Computed values

HSE06 on r²SCAN geometries predicts that a Zn atom (bonded to 5 O; to 4 O without the defect; 3.95 Å from the defect) at an O vacancy holding one H (charge -1; as H on metal; the missing O was bonded to 3 In and 1 Ga; nearest metals Ga at 2.0 Å, In at 2.2 Å, In at 2.3 Å, In at 2.7 Å and In at 3.0 Å) in low-density non-crystalline InGaZnO4 (mass density 5.53 g/cm³) (remark: such values missed their lab check; a learned potential made the glass; metals trap two of the electrons, and in HSE06 such forms are almost never as stable as charge +1; the sign means little, as η is near 1) has a zinc-67 quadrupolar coupling C_Q of 24.5 MHz.